Calculated properties

Crystal & Case & Functional & Distance from Mg to its nearest bonded O neighbour [Å] & Longest Mg–O bond length [Å] & r(Mg_surf–N_ads) [Å] \\
\hline
pristine MgO(100) & surface Mg atom (bonded to 5 O, and to N of the adsorbate; 0.1 Å above the adsorbate-free surface's top heavy atom) beside intact adsorbed HNMe2, 0.71 nm⁻² coverage & r2SCAN+rVV10 & 2.11 & 2.21 & 2.28 \\